DFT results

Ga3AlSb4 (space group P-43m), temperature: 300, mass of: Al, mass: 69.7 | Boltzmann equation in r2SCAN, with Al's mass set to 69.7 | relative coherence contribution to the lattice thermal conductivity at 300 K (BTE, r2SCAN, one element's mass changed): 0.56 % | four-phonon scattering fraction for heat-carrying modes at 300 K from the Boltzmann transport equation with r2SCAN and an altered atomic mass for one element: 19.9 % | phonon MFP at 50% κ_L accumulation at 300 K from the r2SCAN BTE with the atomic mass of one element modified: 752.6 nm | BTE-calculated LTC along the a axis at 300 K using r2SCAN with one element assigned a different mass: 38.43 W/(m·K) | b-direction κ_ph at 300 K from the Peierls–Boltzmann equation at the r²SCAN level, with one element assigned a different atomic mass: 38.43 W/(m·K) | κ_ph ∥ c (300 K, phonon BTE, DFT-r2SCAN, modified mass for one element): 38.43 W/(m·K)
Ga2GeTe (space group #122), temperature: 300, grain: 20, mass of: Te, mass: 72.6 | Boltzmann equation in r2SCAN, with Te's mass set to 72.6 | relative coherence contribution to the lattice thermal conductivity at 300 K (BTE, r2SCAN, one element's mass changed): 1.70 % | four-phonon scattering fraction for heat-carrying modes at 300 K from the Boltzmann transport equation with r2SCAN and an altered atomic mass for one element: 10.1 % | phonon MFP at 50% κ_L accumulation at 300 K from the r2SCAN BTE with the atomic mass of one element modified: 112.1 nm | BTE-calculated LTC along the a axis at 300 K using r2SCAN with one element assigned a different mass: 10.94 W/(m·K) | b-direction κ_ph at 300 K from the Peierls–Boltzmann equation at the r²SCAN level, with one element assigned a different atomic mass: 10.94 W/(m·K) | κ_ph ∥ c (300 K, phonon BTE, DFT-r2SCAN, modified mass for one element): 10.03 W/(m·K)
ordered MgTe0.5Se0.5 (space group #160), temperature: 300, mass of: Te, mass: 79.0 | Boltzmann equation in r2SCAN+rVV10, with Te's mass set to 79 | relative coherence contribution to the lattice thermal conductivity at 300 K (BTE, r2SCAN, one element's mass changed): 0.50 % | four-phonon scattering fraction for heat-carrying modes at 300 K from the Boltzmann transport equation with r2SCAN and an altered atomic mass for one element: 17.4 % | phonon MFP at 50% κ_L accumulation at 300 K from the r2SCAN BTE with the atomic mass of one element modified: 86.9 nm | BTE-calculated LTC along the a axis at 300 K using r2SCAN with one element assigned a different mass: 15.72 W/(m·K) | b-direction κ_ph at 300 K from the Peierls–Boltzmann equation at the r²SCAN level, with one element assigned a different atomic mass: 15.72 W/(m·K) | κ_ph ∥ c (300 K, phonon BTE, DFT-r2SCAN, modified mass for one element): 14.16 W/(m·K)
CsPd2O3 (space group #166), temperature: 300, grain: 20, mass of: Cs, mass: 23.0 | Boltzmann equation in r2SCAN, with Cs's mass set to 23 | relative coherence contribution to the lattice thermal conductivity at 300 K (BTE, r2SCAN, one element's mass changed): 1.93 % | four-phonon scattering fraction for heat-carrying modes at 300 K from the Boltzmann transport equation with r2SCAN and an altered atomic mass for one element: 8.1 % | phonon MFP at 50% κ_L accumulation at 300 K from the r2SCAN BTE with the atomic mass of one element modified: 60.6 nm | BTE-calculated LTC along the a axis at 300 K using r2SCAN with one element assigned a different mass: 15.85 W/(m·K) | b-direction κ_ph at 300 K from the Peierls–Boltzmann equation at the r²SCAN level, with one element assigned a different atomic mass: 15.85 W/(m·K) | κ_ph ∥ c (300 K, phonon BTE, DFT-r2SCAN, modified mass for one element): 3.16 W/(m·K)
Ag2GaAlS4 (space group #82), temperature: 300, mass of: Al, mass: 69.7 | Boltzmann equation in r2SCAN, with Al's mass set to 69.7 | relative coherence contribution to the lattice thermal conductivity at 300 K (BTE, r2SCAN, one element's mass changed): 11.61 % | four-phonon scattering fraction for heat-carrying modes at 300 K from the Boltzmann transport equation with r2SCAN and an altered atomic mass for one element: 32.6 % | phonon MFP at 50% κ_L accumulation at 300 K from the r2SCAN BTE with the atomic mass of one element modified: 12.7 nm | BTE-calculated LTC along the a axis at 300 K using r2SCAN with one element assigned a different mass: 1.06 W/(m·K) | b-direction κ_ph at 300 K from the Peierls–Boltzmann equation at the r²SCAN level, with one element assigned a different atomic mass: 1.06 W/(m·K) | κ_ph ∥ c (300 K, phonon BTE, DFT-r2SCAN, modified mass for one element): 0.93 W/(m·K)
Zn4Ta2O9 (space group #165), temperature: 300, mass of: Zn, mass: 24.3 | Boltzmann equation in r2SCAN, with Zn's mass set to 24.3 | relative coherence contribution to the lattice thermal conductivity at 300 K (BTE, r2SCAN, one element's mass changed): 23.69 % | four-phonon scattering fraction for heat-carrying modes at 300 K from the Boltzmann transport equation with r2SCAN and an altered atomic mass for one element: 11.7 % | phonon MFP at 50% κ_L accumulation at 300 K from the r2SCAN BTE with the atomic mass of one element modified: 24.9 nm | BTE-calculated LTC along the a axis at 300 K using r2SCAN with one element assigned a different mass: 3.18 W/(m·K) | b-direction κ_ph at 300 K from the Peierls–Boltzmann equation at the r²SCAN level, with one element assigned a different atomic mass: 3.18 W/(m·K) | κ_ph ∥ c (300 K, phonon BTE, DFT-r2SCAN, modified mass for one element): 3.78 W/(m·K)
ilmenite NaSbO3 (space group #148), temperature: 300, mass of: Sb, mass: 23.0 | Boltzmann equation in r2SCAN, with Sb's mass set to 23 | relative coherence contribution to the lattice thermal conductivity at 300 K (BTE, r2SCAN, one element's mass changed): 3.68 % | four-phonon scattering fraction for heat-carrying modes at 300 K from the Boltzmann transport equation with r2SCAN and an altered atomic mass for one element: 8.5 % | phonon MFP at 50% κ_L accumulation at 300 K from the r2SCAN BTE with the atomic mass of one element modified: 24.5 nm | BTE-calculated LTC along the a axis at 300 K using r2SCAN with one element assigned a different mass: 11.98 W/(m·K) | b-direction κ_ph at 300 K from the Peierls–Boltzmann equation at the r²SCAN level, with one element assigned a different atomic mass: 11.98 W/(m·K) | κ_ph ∥ c (300 K, phonon BTE, DFT-r2SCAN, modified mass for one element): 3.82 W/(m·K)
chalcopyrite AgGaTe2, temperature: 300, mass of: Ag, mass: 6.9 | Boltzmann equation in r2SCAN, with Ag's mass set to 6.9 | relative coherence contribution to the lattice thermal conductivity at 300 K (BTE, r2SCAN, one element's mass changed): 1.92 % | four-phonon scattering fraction for heat-carrying modes at 300 K from the Boltzmann transport equation with r2SCAN and an altered atomic mass for one element: 23.0 % | phonon MFP at 50% κ_L accumulation at 300 K from the r2SCAN BTE with the atomic mass of one element modified: 55.3 nm | BTE-calculated LTC along the a axis at 300 K using r2SCAN with one element assigned a different mass: 4.17 W/(m·K) | b-direction κ_ph at 300 K from the Peierls–Boltzmann equation at the r²SCAN level, with one element assigned a different atomic mass: 4.17 W/(m·K) | κ_ph ∥ c (300 K, phonon BTE, DFT-r2SCAN, modified mass for one element): 3.89 W/(m·K)
ordered AlSb0.25As0.75 (space group #215), temperature: 300, mass of: As, mass: 121.8 | Boltzmann equation in r2SCAN+rVV10, with As's mass set to 121.8 | relative coherence contribution to the lattice thermal conductivity at 300 K (BTE, r2SCAN, one element's mass changed): 1.00 % | four-phonon scattering fraction for heat-carrying modes at 300 K from the Boltzmann transport equation with r2SCAN and an altered atomic mass for one element: 26.0 % | phonon MFP at 50% κ_L accumulation at 300 K from the r2SCAN BTE with the atomic mass of one element modified: 217.5 nm | BTE-calculated LTC along the a axis at 300 K using r2SCAN with one element assigned a different mass: 61.58 W/(m·K) | b-direction κ_ph at 300 K from the Peierls–Boltzmann equation at the r²SCAN level, with one element assigned a different atomic mass: 61.58 W/(m·K) | κ_ph ∥ c (300 K, phonon BTE, DFT-r2SCAN, modified mass for one element): 61.58 W/(m·K)
MgZr2O5 (space group #63), temperature: 300, mass of: Mg, mass: 207.0 | Boltzmann equation in r2SCAN, with Mg's mass set to 207 | relative coherence contribution to the lattice thermal conductivity at 300 K (BTE, r2SCAN, one element's mass changed): 6.93 % | four-phonon scattering fraction for heat-carrying modes at 300 K from the Boltzmann transport equation with r2SCAN and an altered atomic mass for one element: 8.7 % | phonon MFP at 50% κ_L accumulation at 300 K from the r2SCAN BTE with the atomic mass of one element modified: 65.3 nm | BTE-calculated LTC along the a axis at 300 K using r2SCAN with one element assigned a different mass: 6.98 W/(m·K) | b-direction κ_ph at 300 K from the Peierls–Boltzmann equation at the r²SCAN level, with one element assigned a different atomic mass: 5.34 W/(m·K) | κ_ph ∥ c (300 K, phonon BTE, DFT-r2SCAN, modified mass for one element): 5.45 W/(m·K)
MgZrO3 (space group R-3), temperature: 300, mass of: Zr, mass: 24.3 | Boltzmann equation in r2SCAN, with Zr's mass set to 24.3 | relative coherence contribution to the lattice thermal conductivity at 300 K (BTE, r2SCAN, one element's mass changed): 4.60 % | four-phonon scattering fraction for heat-carrying modes at 300 K from the Boltzmann transport equation with r2SCAN and an altered atomic mass for one element: 5.3 % | phonon MFP at 50% κ_L accumulation at 300 K from the r2SCAN BTE with the atomic mass of one element modified: 36.2 nm | BTE-calculated LTC along the a axis at 300 K using r2SCAN with one element assigned a different mass: 11.72 W/(m·K) | b-direction κ_ph at 300 K from the Peierls–Boltzmann equation at the r²SCAN level, with one element assigned a different atomic mass: 11.72 W/(m·K) | κ_ph ∥ c (300 K, phonon BTE, DFT-r2SCAN, modified mass for one element): 11.08 W/(m·K)
SmMoO4Cl (space group #12), temperature: 300, mass of: Cl, mass: 79.9 | Boltzmann equation in r2SCAN, with Cl's mass set to 79.9 | relative coherence contribution to the lattice thermal conductivity at 300 K (BTE, r2SCAN, one element's mass changed): 16.94 % | four-phonon scattering fraction for heat-carrying modes at 300 K from the Boltzmann transport equation with r2SCAN and an altered atomic mass for one element: 25.4 % | phonon MFP at 50% κ_L accumulation at 300 K from the r2SCAN BTE with the atomic mass of one element modified: 10.1 nm | BTE-calculated LTC along the a axis at 300 K using r2SCAN with one element assigned a different mass: 1.99 W/(m·K) | b-direction κ_ph at 300 K from the Peierls–Boltzmann equation at the r²SCAN level, with one element assigned a different atomic mass: 1.41 W/(m·K) | κ_ph ∥ c (300 K, phonon BTE, DFT-r2SCAN, modified mass for one element): 2.01 W/(m·K)
Cu3PSe2S2 (space group C2), temperature: 300, mass of: P, mass: 74.9 | Boltzmann equation in r2SCAN, with P's mass set to 74.9 | relative coherence contribution to the lattice thermal conductivity at 300 K (BTE, r2SCAN, one element's mass changed): 3.75 % | four-phonon scattering fraction for heat-carrying modes at 300 K from the Boltzmann transport equation with r2SCAN and an altered atomic mass for one element: 12.1 % | phonon MFP at 50% κ_L accumulation at 300 K from the r2SCAN BTE with the atomic mass of one element modified: 87.1 nm | BTE-calculated LTC along the a axis at 300 K using r2SCAN with one element assigned a different mass: 3.57 W/(m·K) | b-direction κ_ph at 300 K from the Peierls–Boltzmann equation at the r²SCAN level, with one element assigned a different atomic mass: 2.87 W/(m·K) | κ_ph ∥ c (300 K, phonon BTE, DFT-r2SCAN, modified mass for one element): 3.42 W/(m·K)
BaHfN2 (space group #129), temperature: 300, mass of: Ba, mass: 40.0 | Boltzmann equation in r2SCAN, with Ba's mass set to 40 | relative coherence contribution to the lattice thermal conductivity at 300 K (BTE, r2SCAN, one element's mass changed): 3.02 % | four-phonon scattering fraction for heat-carrying modes at 300 K from the Boltzmann transport equation with r2SCAN and an altered atomic mass for one element: 7.3 % | phonon MFP at 50% κ_L accumulation at 300 K from the r2SCAN BTE with the atomic mass of one element modified: 22.0 nm | BTE-calculated LTC along the a axis at 300 K using r2SCAN with one element assigned a different mass: 9.89 W/(m·K) | b-direction κ_ph at 300 K from the Peierls–Boltzmann equation at the r²SCAN level, with one element assigned a different atomic mass: 9.89 W/(m·K) | κ_ph ∥ c (300 K, phonon BTE, DFT-r2SCAN, modified mass for one element): 4.15 W/(m·K)
Ag2In2SeS3 (space group #5), temperature: 300, mass of: Ag, mass: 63.5 | Boltzmann equation in r2SCAN, with Ag's mass set to 63.5 | relative coherence contribution to the lattice thermal conductivity at 300 K (BTE, r2SCAN, one element's mass changed): 11.28 % | four-phonon scattering fraction for heat-carrying modes at 300 K from the Boltzmann transport equation with r2SCAN and an altered atomic mass for one element: 32.7 % | phonon MFP at 50% κ_L accumulation at 300 K from the r2SCAN BTE with the atomic mass of one element modified: 25.2 nm | BTE-calculated LTC along the a axis at 300 K using r2SCAN with one element assigned a different mass: 1.07 W/(m·K) | b-direction κ_ph at 300 K from the Peierls–Boltzmann equation at the r²SCAN level, with one element assigned a different atomic mass: 0.90 W/(m·K) | κ_ph ∥ c (300 K, phonon BTE, DFT-r2SCAN, modified mass for one element): 1.18 W/(m·K)
P2S3 (space group P21/c), temperature: 300, mass of: P, mass: 74.9 | Boltzmann equation in r2SCAN+rVV10, with P's mass set to 74.9 | relative coherence contribution to the lattice thermal conductivity at 300 K (BTE, r2SCAN, one element's mass changed): 2.96 % | four-phonon scattering fraction for heat-carrying modes at 300 K from the Boltzmann transport equation with r2SCAN and an altered atomic mass for one element: 7.8 % | phonon MFP at 50% κ_L accumulation at 300 K from the r2SCAN BTE with the atomic mass of one element modified: 23.2 nm | BTE-calculated LTC along the a axis at 300 K using r2SCAN with one element assigned a different mass: 3.44 W/(m·K) | b-direction κ_ph at 300 K from the Peierls–Boltzmann equation at the r²SCAN level, with one element assigned a different atomic mass: 0.86 W/(m·K) | κ_ph ∥ c (300 K, phonon BTE, DFT-r2SCAN, modified mass for one element): 7.80 W/(m·K)